[HSEsol] Sn2K2O3 [#199]: theoretical energy gap = 1.71 eV
[r2SCAN+rVV10] MgCdSn2As4 [I-4]: theoretical energy gap = 0.54 eV